Calculated properties

r2SCAN gives HfMoPt4 in Pmmm a formation energy of -0.7 eV per atom.

vdW-DF3-opt1 gives tetragonal Ga2S2Te in I4_1md a formation energy of -0.6 eV per atom.

HSE06 predicts that orthorhombic Li3Y6Al2In in Immm has a formation energy of -0.3 eV per atom.

PET-MAD-S 1.6 (machine-learned potential) gives tetragonal AgInAt4 in I-4 a formation energy of -0.5 eV per atom.